Task: estimate the r²SCAN+rVV10 result for vacancy-compensated Ca-doped Pca2₁ Hf₀.₅Zr₀.₅O₂, Ca on 3.12% of cation sites and vacancies on 1.56% of O sites (Zr₁₆Hf₁₅CaO₆₃ SQS (one configuration), (001) film strained biaxially by +1%, collective polarization reversal, o-t-o path) (remark: the tetragonal structure is no minimum here, so the path may pass by others).
Answer: average volume per cation in the transition-state structure 34.23 Å3 and calculated band gap (at the transition state) 4.30 eV

Q: What does r²SCAN+rVV10 give for Mg-substituted wurtzite ZnO (50% cation-site substitution) ((0001) film, +1% biaxial strain, Zn₂₄Mg₂₄O₄₈ SQS cell, homogeneous polarization switching via the h-BN-like structure)?
A: The average volume per cation in the transition-state structure is 21.09 Å3, the c/a ratio at the transition state is 1.381 and the calculated band gap (at the transition state) is 2.69 eV.

Q: What does r²SCAN+rVV10 give for GaN:Sc (16.7 cat%), layered hexagonal structure with the layers fixed flat (σ = 0, single SQS configuration, Ga₄₀Sc₈N₄₈)?
A: The V per cation is 22.75 Å3 and the ratio of the c to the a lattice parameter is 1.364.

Task: estimate the r²SCAN+rVV10 result for non-polar orthorhombic (Pbcn) HfO2 with uncompensated vacancies on 3.12% of the O sites (fully relaxed Hf₃₂O₆₂ supercell).
Answer: V per cation 36.14 Å3

Q: What does r²SCAN+rVV10 give for vacancy-compensated Sc-doped Pca2₁ HfO₂, Sc on 12.5% of cation sites and vacancies on 3.12% of O sites (σ = 0, single SQS configuration, Hf₂₈Sc₄O₆₂)?
A: The V per cation is 33.08 Å3 and the d_polar, anion average, referenced to fluorite sites is 0.245 Å.

Task: estimate the r²SCAN+rVV10 result for lanthanum-doped HfO₂, monoclinic P21/c polymorph, 12.5% cation-site substitution, 3.12% of O sites vacant as compensation (epitaxially strained to the (001) plane of the polar phase at -2% biaxial strain, in its own lowest-energy orientation, single Hf₂₈La₄O₆₂ SQS).
Answer: V per cation 34.68 Å3 and mean biaxial stress (tension positive) -8.8 GPa

Task: estimate the r²SCAN+rVV10 result for Gd,F-codoped t-HfO₂ (P42/nmc) with 3.12% Gd on the cation sublattice and 1.56% F on the anion sublattice (σ = 0, single SQS configuration, Hf₃₁GdO₆₃F).
Answer: V per cation 33.23 Å3

Q: What does r²SCAN+rVV10 give for polar orthorhombic (Pca21) Hf0.5Zr0.5O2 with Al on 6.25% of the cation sites and compensating vacancies on 1.56% of the O sites ((001) film at -2% biaxial strain, one quasi-random Hf15Zr15Al2O63 cell, lowest unconstrained path found for polarization reversal in 32 formula units)?
A: The average volume per cation in the transition-state structure is 32.35 Å3 and the calculated band gap (at the transition state) is 3.96 eV.

Task: estimate the r²SCAN+rVV10 result for w-Al₀.₆₇Sc₀.₃₃N:(Be,O) with Be substituting 8.33% of cations and O substituting 8.33% of anions (fully relaxed, one Al₂₈Sc₁₆Be₄N₄₄O₄ SQS, lowest unconstrained polarization switching pathway found for 48 f.u.).
Answer: average volume per cation in the transition-state structure 22.71 Å3, c/a ratio at the transition state 1.500 and calculated band gap (at the transition state) 3.16 eV

Task: estimate the r²SCAN+rVV10 result for wurtzite Al0.75Sc0.25N with La on 16.7% of the cation sites ((0001) film at +1% biaxial strain, one quasi-random Al28Sc12La8N48 cell, lowest unconstrained path found for polarization reversal in 48 formula units).
Answer: average volume per cation in the transition-state structure 26.17 Å3, c/a ratio at the transition state 1.541 and calculated band gap (at the transition state) 2.42 eV

Task: estimate the r²SCAN+rVV10 result for the antipolar Pbca phase of Hf₀.₅Zr₀.₅O₂ with Dy substituted on 6.25% of the cation sites and 1.56% of the O sites vacant for charge compensation (σ = 0, single SQS configuration, Hf₁₅Zr₁₅Dy₂O₆₃).
Answer: V per cation 33.66 Å3

Q: What does r²SCAN+rVV10 give for Mg-substituted wurtzite ZnO (75% cation-site substitution) (σ = 0, single SQS configuration, Mg₃₆Zn₁₂O₄₈)?
A: The V per cation is 23.43 Å3, the ratio of the c to the a lattice parameter is 1.558 and the u_avg (wurtzite internal parameter) is 0.3897.

Task: estimate the r²SCAN+rVV10 result for t-ZrO₂:Zn (P42/nmc) with 3.12% Zn on the cation sublattice and 1.56% charge-compensating V_O on the O sublattice (epitaxially strained to the (111) plane of the polar phase at 0% biaxial strain, in its own lowest-energy orientation, single Zr₃₁ZnO₆₃ SQS).
Answer: V per cation 33.62 Å3 and mean biaxial stress (tension positive) 0.5 GPa

Task: estimate the r²SCAN+rVV10 result for polar orthorhombic (Pca21) Hf0.5Zr0.5O2 with Mg on 3.12% of the cation sites and compensating vacancies on 1.56% of the O sites ((111) film at 0% biaxial strain, one quasi-random Zr16Hf15MgO63 cell).
Answer: V per cation 33.54 Å3, d_polar, anion average, referenced to fluorite sites 0.272 Å and mean biaxial stress (tension positive) 0.4 GPa

Task: estimate the r²SCAN+rVV10 result for La-substituted wurtzite GaN (8.33% cation-site substitution) ((0001) film, -1% biaxial strain, Ga₄₄La₄N₄₈ SQS cell, homogeneous polarization switching via the h-BN-like structure).
Answer: average volume per cation in the transition-state structure 25.03 Å3, c/a ratio at the transition state 1.738 and calculated band gap (at the transition state) 1.68 eV

Q: What does r²SCAN+rVV10 give for Er-substituted wurtzite GaN (33.3% cation-site substitution) (σ = 0, single SQS configuration, Ga₃₂Er₁₆N₄₈)?
A: The V per cation is 26.19 Å3, the ratio of the c to the a lattice parameter is 1.563 and the u_avg (wurtzite internal parameter) is 0.3887.

Task: estimate the r²SCAN+rVV10 result for antipolar orthorhombic (Pbca) ZrO₂ doped with 6.25 cat.% Si (σ = 0, single SQS configuration, Zr₃₀Si₂O₆₄).
Answer: V per cation 33.23 Å3

Q: What does r²SCAN+rVV10 give for wurtzite AlN co-doped with Ca (16.7% of cation sites) and V (8.33% of cation sites) (zero pressure, single Al₃₆Ca₈V₄N₄₈ SQS realization, uniform (no nucleation or domain walls) switching through the layered hexagonal structure)?
A: The average volume per cation in the transition-state structure is 21.56 Å3, the c/a ratio at the transition state is 1.259 and the calculated band gap (at the transition state) is 0.24 eV.

Q: What does r²SCAN+rVV10 give for GaN:B (8.33 cat%), layered hexagonal structure with the layers fixed flat (wz (0001) in-plane lattice, ε∥ = +3%, 1 SQS, Ga₄₄B₄N₄₈)?
A: The V per cation is 22.01 Å3, the ratio of the c to the a lattice parameter is 1.524 and the mean biaxial stress (tension positive) is 1.3 GPa.

Q: What does r²SCAN+rVV10 give for wurtzite AlN:B with 8.33% cation substitution and B columns running along the c axis (stress-free Al₄₄B₄N₄₈ supercell, coherent polarization reversal via the layered hexagonal structure)?
A: The average volume per cation in the transition-state structure is 18.82 Å3, the c/a ratio at the transition state is 1.304 and the calculated band gap (at the transition state) is 3.40 eV.

Q: What does r²SCAN+rVV10 give for vacancy-compensated Y-doped Pca2₁ ZrO₂, Y on 6.25% of cation sites and vacancies on 1.56% of O sites (σ = 0, Zr₃₀Y₂O₆₃ SQS (one configuration), homogeneous P reversal through P4_2/nmc)?
A: The average volume per cation in the transition-state structure is 34.23 Å3 and the calculated band gap (at the transition state) is 4.06 eV.

Q: What does r²SCAN+rVV10 give for wz-AlN with Sc on 41.7% of all cation sites, added plane by plane to adjacent (0001) layers (mechanically free, Al₂₈Sc₂₀N₄₈ cell, lowest of the unconstrained pathways found for reversing the polarization of 48 formula units)?
A: The average volume per cation in the transition-state structure is 23.15 Å3, the c/a ratio at the transition state is 1.360 and the calculated band gap (at the transition state) is 2.90 eV.

Q: What does r²SCAN+rVV10 give for ZnO in the NaCl (B1) structure containing 66.7% magnesium on the metal sites (σ = 0, single SQS configuration, Mg₃₂Zn₁₆O₄₈)?
A: The V per cation is 18.73 Å3.

Task: estimate the r²SCAN+rVV10 result for polar orthorhombic (Pca21) ZrO2 with Lu on 3.12% of the cation sites and Ta on 3.12% of the cation sites (stress-free, one quasi-random Zr30LuTaO64 cell, uniform polarization reversal with the polar and spacer layers swapping roles) (remark: the band's highest image may be no saddle; another path to the same state is lower).
Answer: average volume per cation in the transition-state structure 36.88 Å3 and calculated band gap (at the transition state) 4.73 eV